## Cu<sub>3</sub>S<sub>4</sub>Ta (space group I-42m, no. 121)
the study of doping limits (r2SCAN, against HSE06's band edges) results
p-type Fermi level limit above E<sub>v</sub>: 0.36 eV
n-type doping limit below the conduction band minimum: 0.03 eV

## Ca<sub>3</sub>Ge<sub>13</sub>Rh<sub>4</sub>(210) surface (space group Pm-3n, no. 223)
DFT-r2SCAN results
remark: perhaps lowered by a distortion
surface energy γ: 0.88 J m-2

## BCPSi (space group P3m1, no. 156)
r2SCAN+rVV10 results
mean atomic volume: 11.2 Å³ per atom

## Be<sub>3</sub>CdSe<sub>4</sub> (space group I-42m, no. 121), As<sub>Se</sub> defect
the study of a defect (r2SCAN+rVV10, along one configuration coordinate) results
Huang-Rhys factor of the defect: 8.9
width of the acceptor-related luminescence band at room temperature: 0.36 eV

## Ca<sub>2</sub>Li<sub>2</sub>MgSn<sub>2</sub>Te<sub>6</sub> (space group R-3m, no. 166), H<sub>i</sub> defect
r2SCAN, against HSE06's band edges results
donor level below the CBM: 1.04 eV
acceptor energy level E<sub>A</sub> measured from the top of the valence band: 0.26 eV
depth of the defect's deepest level from the nearer band edge: 0.26 eV
formation energy of interstitial H⁺ with the Fermi level at the valence band maximum (H<sub>2</sub> gas reference): 1.60 eV

## BaGaLaN<sub>3</sub>Ta (space group Cmcm, no. 63)
DFT-r2SCAN results
surface energy γ of the lowest-energy face in its most stable termination: 0.46 J m-2
Φ (lowest-energy face, lowest-energy termination): 1.65 eV

## ScSiTe (space group P4/nmm, no. 129)
r2SCAN+rVV10 results
density: 5.25 g/cm^3
cohesive energy per atom: 4.66 eV/atom
D(E<sub>F</sub>): 0.45 per eV per atom

## LaNbO<sub>4</sub>(001) surface (space group I4<sub>1</sub>/a, no. 88), against: InP
band alignment (HSE06, as a correction to r2SCAN) results
HSE06 CBO vs. InP: 1.92 eV
HSE06 valence band offset (hole barrier) from InP: 2.50 eV
lower of the electron and hole barriers from InP (HSE06, most stable facet): 1.92 eV